Computed values

Calculations on the reaction O-H* + MoCl5 → O-MoCl4* + HCl at a full inhibitor layer of methanesulfonic acid (bound by MeSO3H + OH* → CH3SO3* + H2O; 3.6 per nm²), less one molecule per cell, on amorphous Al$_{2}$O$_{3}$ surface bearing 7.2 OH groups per nm² (lateral cell area 1.11 nm², under 10 Pa of gas) with transition-state theory on rev-vdW-DF2//r2SCAN+rVV10 (remark: not checked against measurements; one patch of a glass that a learned potential made; the slab has a lower form; with estimated vibrations) yield an Arrhenius activation energy of the reaction from the adsorbed state at 400 °C of 0.76 eV, a log10 of the first-order rate constant for reaction of the adsorbed species, in s⁻¹, at 400 °C of 7.5 and a log10 γ (γ = reaction probability per collision) at 400 °C of -3.2. Calculations on the reaction C6H4N3* + H2O → benzotriazole + OH* at a full inhibitor layer of benzotriazole (bound by benzotriazole + NH2* → C6H4N3* + NH3; 3.4 per nm²) on NH$_{2}$/NH-terminated amorphous Si$_{3}$N$_{4}$ (4.3 NH$_{2}$/nm², 4.3 NH/nm²) (lateral cell area 1.16 nm², under 10 Pa of gas) with transition-state theory on rev-vdW-DF2//r2SCAN+rVV10 (remark: r2SCAN+rVV10 missed its lab check on layers' densities and losses; its edge-sharing tetrahedra may be unusually reactive; one patch of a glass that a learned potential made; the saddle covers only part of the step; the slab has a lower form; the top comes before the co-reactant splits) yield an Arrhenius activation energy of the reaction from the adsorbed state at 250 °C of 1.69 eV, a log10 of the first-order rate constant for reaction of the adsorbed species, in s⁻¹, at 250 °C of -5.1, a log10(k_−1/s⁻¹) for the reverse step at 250 °C of -5.4 and a log10 γ (γ = reaction probability per collision) at 250 °C of -16.4. Calculations on the reaction Mo(MeCp)(CO)2(NO) → O* + C8H7MoNO2* (Mo(MeCp)(CO)2(NO) = dicarbonyl(methylcyclopentadienyl)(nitrosyl)molybdenum) at a full inhibitor layer of acetylacetone (enol) (bound by Hacac → C5H7O2* + ½ H2; 3.4 per nm²), less one molecule per cell, on pristine TiN(100) (lateral cell area 1.78 nm², under 10 Pa of gas) with transition-state theory on rev-vdW-DF2//r2SCAN+rVV10 (remark: not checked against measurements; from a constrained structure, not a true saddle; the rate leaves out the wait in a deeper state, so may be far too fast; the top may be a constrained point on the way into the layer; with estimated vibrations) yield an Arrhenius activation energy of the reaction from the adsorbed state at 250 °C of 0.71 eV, a log10 of the first-order rate constant for reaction of the adsorbed species, in s⁻¹, at 250 °C of 4.3, a log10(k_−1/s⁻¹) for the reverse step at 250 °C of -9.7 and a log10 γ (γ = reaction probability per collision) at 250 °C of -10.4. With transition-state theory on optB88-vdW//r2SCAN+rVV10, we obtain for the reaction Ru(C6H6)(chd) → C12H13Ru* + H* (by C-H scission; Ru(C6H6)(chd) = (benzene)(1,3-cyclohexadiene)ruthenium) at a full inhibitor layer of acetylacetone (enol) (bound by Hacac → C5H7O2* + ½ H2; 2.5 per nm²) on bare Ru(0001) (1.57 nm² cell, gas at 10 Pa) (remark: not checked against measurements; an unconfirmed saddle; the inhibitors move aside, over an unknown barrier; with estimated vibrations) an Arrhenius activation energy of the reaction from the adsorbed state at 250 °C of 0.90 eV, a log10 of the first-order rate constant for reaction of the adsorbed species, in s⁻¹, at 250 °C of 4.2, a log10(k_−1/s⁻¹) for the reverse step at 250 °C of 11.3 and a log10 γ (γ = reaction probability per collision) at 250 °C of -5.0. With transition-state theory on r2SCAN+rVV10, we obtain for the reaction Mo(C6H6)2 → Mo(C6H6)* + C6H6 on amorphous WO3 with 4.1 OH per nm² (a model of tungsten's native oxide) (1.46 nm² cell, gas at 10 Pa) (remark: this method missed its lab check on sticking probabilities; a lower path may exist; an electron probably moves on adsorption; an upper limit; from a constrained structure, not a true saddle; may be too low, as electrons probably enter the slab's coarsely sampled conduction band; one patch of a glass that a learned potential made; the adsorbed molecule is an ion; with estimated vibrations) an Arrhenius activation energy of the reaction from the adsorbed state at 250 °C of 1.22 eV, a log10 of the frequency factor for reaction of the adsorbed molecule in s⁻¹ at 250 °C of 12.3 and a log10 of the first-order rate constant for reaction of the adsorbed species, in s⁻¹, at 250 °C of 0.5. With transition-state theory on ωB97M-V//r2SCAN+rVV10, we obtain for the reaction [C4H9S]* + HfI4 → I* + [C4H9S]HfI3 at a full inhibitor layer of butanethiol (bound by BuSH + OH* → C4H9S* + H2O; 3.3 per nm²) on amorphous HfO$_{2}$ surface bearing 6.7 OH groups per nm² (lateral cell area 1.19 nm², under 10 Pa of gas) (remark: not checked against measurements; from a constrained structure, not a true saddle; one patch of a glass that a learned potential made; with estimated vibrations) an Arrhenius activation energy of the reaction from the adsorbed state at 250 °C of 0.75 eV, a log10 of the first-order rate constant for reaction of the adsorbed species, in s⁻¹, at 250 °C of 5.9 and a log10 γ (γ = reaction probability per collision) at 250 °C of 0.0. Calculations on the reaction Hf(NMe2)4 → C8H23HfN4* + H* (by C-H scission; Hf(NMe2)4 = tetrakis(dimethylamido)hafnium) at a full inhibitor layer of 1-octanethiol (bound by OctSH → C8H17S* + ½ H2; 6.1 per nm²), less one molecule per cell, on bare Cu(111) surface (lateral cell area 1.48 nm², under 10 Pa of gas) with transition-state theory on r2SCAN+rVV10 (remark: not checked against measurements; from a constrained structure, not a true saddle; with estimated vibrations) yield an Arrhenius activation energy of the reaction from the adsorbed state at 250 °C of 4.45 eV, a log10 of the frequency factor for reaction of the adsorbed molecule in s⁻¹ at 250 °C of 9.9, a log10 of the first-order rate constant for reaction of the adsorbed species, in s⁻¹, at 250 °C of -32.9 and a log10 γ (γ = reaction probability per collision) at 250 °C of -47.3. Calculations on the reaction Mo(C6H6)2 → C12H11Mo* + H* (by C-H scission) at a full inhibitor layer of bis(dimethylamino)dimethylsilane (bound by SiMe2(NMe2)2 → SiC6H17N2* + ½ H2; 2.0 per nm²) on bare Mo(110) surface (lateral cell area 1.54 nm², under 10 Pa of gas) with transition-state theory on rev-vdW-DF2//r2SCAN+rVV10 (remark: not checked against measurements; an unconfirmed saddle; the inhibitors move aside, over an unknown barrier; with estimated vibrations) yield an Arrhenius activation energy of the reaction from the adsorbed state at 250 °C of 1.68 eV, a log10 of the first-order rate constant for reaction of the adsorbed species, in s⁻¹, at 250 °C of -4.4 and a log10(k_−1/s⁻¹) for the reverse step at 250 °C of 6.9. With transition-state theory on optB88-vdW//r2SCAN+rVV10, we obtain for the reaction [C4H10O3P]H* + Mo(NtBu)2(NMe2)2 → [C4H10O3P]Mo(NtBu)2(NMe2)* + HNMe2 (Mo(NtBu)2(NMe2)2 = bis(tert-butylimido)bis(dimethylamido)molybdenum) at a full inhibitor layer of butylphosphonic acid (bound by BuPO3H2 → PC4H10O3* + ½ H2; 5.4 per nm²) on bare W(110) (1.48 nm² cell, gas at 10 Pa) (remark: not checked against measurements; from a constrained structure, not a true saddle; with estimated vibrations) an Arrhenius activation energy of the reaction from the adsorbed state at 250 °C of 5.53 eV, a log10 of the first-order rate constant for reaction of the adsorbed species, in s⁻¹, at 250 °C of -44.0 and a log10 γ (γ = reaction probability per collision) at 250 °C of -55.4. With transition-state theory on rev-vdW-DF2//r2SCAN+rVV10, we obtain for the reaction Ru(tmm)(CO)3 → Ru(tmm)(CO)2* + CO* (Ru(tmm)(CO)3 = tricarbonyl(trimethylenemethane)ruthenium) at a full inhibitor layer of aniline (bound by aniline → aniline*; 1.8 per nm²), less one molecule per cell, on bare Pt(111) surface (lateral cell area 1.67 nm², under 10 Pa of gas) (remark: not checked against measurements; with estimated vibrations) an Arrhenius activation energy of the reaction from the adsorbed state at 250 °C of 0.32 eV, a log10 of the first-order rate constant for reaction of the adsorbed species, in s⁻¹, at 250 °C of 10.0, a log10(k_−1/s⁻¹) for the reverse step at 250 °C of 7.8 and a lg(r$_{f}$ / s⁻¹) per site, reverse reaction excluded, T = 250 °C of 4.2. Calculations on the reaction [C2H3O2]* + Mo(C6H6)2 → [C2H3O2]Mo(C6H6)* + C6H6 at a full inhibitor layer of acetic acid (bound by AcOH + OH* → C2H3O2* + H2O; 3.4 per nm²), less one molecule per cell, on amorphous SiO2 with 4.1 OH per nm² (1.45 nm² cell, gas at 10 Pa) with transition-state theory on HSE06-D3(BJ)//r2SCAN+rVV10 (remark: not checked against measurements; from a constrained structure, not a true saddle; one patch of a glass that a learned potential made; the slab has a lower form; with estimated vibrations) yield an Arrhenius activation energy of the reaction from the adsorbed state at 250 °C of 1.91 eV and a log10 of the first-order rate constant for reaction of the adsorbed species, in s⁻¹, at 250 °C of -6.4. With transition-state theory on rev-vdW-DF2//r2SCAN+rVV10, we obtain for the reaction Ge-H* + SiH2Cl2 → Ge-Cl* + SiH3Cl on dimerized (100) face of Si$_{0.5}$Ge$_{0.5}$ (2×1 reconstruction, every dimer atom singly H-terminated) (lateral cell area 1.22 nm², under 10 Pa of gas) (remark: this method missed its lab check on sticking probabilities; one random arrangement of the alloy) an Arrhenius activation energy of the reaction from the adsorbed state at 250 °C of 1.18 eV, a log10 of the first-order rate constant for reaction of the adsorbed species, in s⁻¹, at 250 °C of 0.9, a log10(k_−1/s⁻¹) for the reverse step at 250 °C of 2.0 and a log10 γ (γ = reaction probability per collision) at 250 °C of -13.0. Calculations on the reaction O-H* + HfCl4 → O-HfCl3* + HCl on amorphous Ta$_{2}$O$_{5}$ surface bearing 4.7 OH groups per nm² (lateral cell area 1.27 nm², under 10 Pa of gas) with transition-state theory on rev-vdW-DF2//r2SCAN+rVV10 (remark: this method missed its lab check on sticking probabilities; a lower path may exist; one patch of a glass that a learned potential made; the slab has a lower form; with estimated vibrations) yield an Arrhenius activation energy of the reaction from the adsorbed state at 250 °C of 0.58 eV, a log10 of the first-order rate constant for reaction of the adsorbed species, in s⁻¹, at 250 °C of 8.0, a log10(k_−1/s⁻¹) for the reverse step at 250 °C of 9.0 and a log10 γ (γ = reaction probability per collision) at 250 °C of 0.0. With transition-state theory on r2SCAN+rVV10, we obtain for the reaction RuO3(OH)* + H2 → (RuO3(OH)·H2)* (with its H-H bond parted) on hydroxylated monoclinic ZrO2(-111), with 4.5 bridging OH per nm², carrying the product of O-H* + RuO4 → O-RuO3(OH)* (lateral cell area 1.33 nm², under 10 Pa of gas) (remark: not checked against measurements) an Arrhenius activation energy of the reaction from the adsorbed state at 250 °C of 0.14 eV, a log10 of the frequency factor for reaction of the adsorbed molecule in s⁻¹ at 250 °C of 11.3, a log10 of the first-order rate constant for reaction of the adsorbed species, in s⁻¹, at 250 °C of 9.9, a log10(k_−1/s⁻¹) for the reverse step at 250 °C of -17.2 and a log10 γ (γ = reaction probability per collision) at 250 °C of -3.5. With transition-state theory on optB88-vdW//r2SCAN+rVV10, we obtain for the reaction [C4H9S]* + Ru(EtCp)2 → EtCp* + [C4H9S]Ru(EtCp) (Ru(EtCp)2 = bis(ethylcyclopentadienyl)ruthenium) at a full inhibitor layer of butanethiol (bound by BuSH + OH* → C4H9S* + H2O; 2.7 per nm²), less one molecule per cell, on amorphous TiO$_{2}$ surface bearing 4.1 OH groups per nm² (lateral cell area 1.46 nm², under 10 Pa of gas) (remark: not checked against measurements; a higher saddle may lie on the way; from a constrained structure, not a true saddle; one patch of a glass that a learned potential made; the constraint may raise the top; the products lie above the transition state; with estimated vibrations) an Arrhenius activation energy of the reaction from the adsorbed state at 250 °C of 2.00 eV, a log10 of the first-order rate constant for reaction of the adsorbed species, in s⁻¹, at 250 °C of -6.5 and a log10 γ (γ = reaction probability per collision) at 250 °C of -15.3. With transition-state theory on rev-vdW-DF2//r2SCAN+rVV10, we obtain for the reaction Ru(dmbd)(CO)3 → Ru(dmbd)(CO)2* + CO (Ru(dmbd)(CO)3 = tricarbonyl(2,3-dimethylbutadiene)ruthenium) on AlN(0001) with θ(NH$_{2}$) = 0.75 and θ(NH$_{3}$) = 0.25 per top-layer Al atom (lateral cell area 1.00 nm², under 10 Pa of gas) (remark: this method missed its lab check on sticking probabilities; a lower path may exist; the polar slab has an unscreened field; the saddle may be that of another motion) an Arrhenius activation energy of the reaction from the adsorbed state at 250 °C of 1.83 eV, a log10 of the first-order rate constant for reaction of the adsorbed species, in s⁻¹, at 250 °C of -3.4, a log10(k_−1/s⁻¹) for the reverse step at 250 °C of 7.4 and a log10 γ (γ = reaction probability per collision) at 250 °C of -17.0.